Calculated properties

Q: What does ωB97M-V/C-PCM//B3LYP-D4 give for the reaction of the NH2O⁻ anion with SiF3–OSiH3 (model compound for SiO2) that cleaves the Si–O linkage in water (microsolvated by 3 extra waters, 1 mol/L etchant, associative route) (remark: this method missed its lab check)?
A: The Gibbs energy of the Si–O bond-forming transition state TS4 referenced to infinitely separated reactants at 25 °C is -44.7 kJ mol⁻¹, the free energy of the adduct INT4 relative to the isolated reactants at 25 °C is -83.7 kJ mol⁻¹, the Gibbs energy of the fifth transition state relative to the separated reactants (Si-O breaks and H transfer, 25 °C) is -33.8 kJ/mol and the Gibbs energy ΔG of the post-reactive complex relative to the reactants at infinite separation (25 °C) is -69.3 kJ mol⁻¹.